First-principles data

LDA run on CuAg₃ (space group P6̄m2), (112̄0) surface, thickness t = 7.0 Å (remark: doubtful: it includes the strain energy of another functional's geometry) finished: surface energy = 1.28 J/m²
PBEsol run on Zn₄Cu₄Hf (space group I4/mmm), (100) surface, thickness t = 8.4 Å finished: surface energy = 1.63 J/m²
LDA run on NiMgO₃ (space group R3̄), (0001) surface, thickness t = 9.0 Å (remark: doubtful: it includes the strain energy of another functional's geometry) finished: surface energy = 1.02 J/m²
r2SCAN run on Cu₄Co₃ (space group Imm2), (010) surface, thickness t = 8.9 Å finished: surface energy = 2.01 J/m²
PBEsol run on Bi₂Mg₃ (space group R3̄c), (0001) surface, thickness t = 11.5 Å finished: surface energy = 0.39 J/m²
r2SCAN+SOC run on PtBaGe₃ (space group I4mm), (100) surface, thickness t = 9.1 Å (remark: doubtful: it includes the strain energy of another functional's geometry) finished: surface energy = 0.78 J/m²
HSE06 run on LaFeF6 (space group Fm-3m), (001) surface, 12.8 Å film finished: surface energy = 0.51 J/m²
PET-MAD-S 1.6 (machine-learned potential) run on SnPd₈As₂ (space group P1̄), (100) surface, thickness t = 8.9 Å finished: surface energy = 1.23 J/m²